[DD-PBE0 on HSE06 geometries] monoclinic HfO2 [P21/c], S on O's site next to Sn on Hf's site, charge -1, spin 1/2, on the O site with 3 Hf at a mean 2.08 Å, about C1 symmetry, nucleus: S with 1 Sn at 2.38 Å, 3 Hf at 2.39 to 3.06 Å and 1 O at 2.69 Å, part of the defect, 2.38 Å from the atom with the most spin (remark: this charge is never the stable one; the isotropic part lacks core polarization): isotropic ³³S hyperfine coupling a = 42.8 MHz, axial ³³S hyperfine coupling b (A∥ = a + 2b) = 15.3 MHz
[PBEsol on HSE06 geometries] AlN, S(N)–V(Al), charge 0, spin 1, about Cs symmetry, nucleus: S with 3 Al at 2.25 Å, part of the defect, 2.98 Å from the atom with the most spin (remark: the isotropic part lacks core polarization): isotropic ³³S hyperfine coupling a = 14.7 MHz, axial ³³S hyperfine coupling b (A∥ = a + 2b) = 2.96 MHz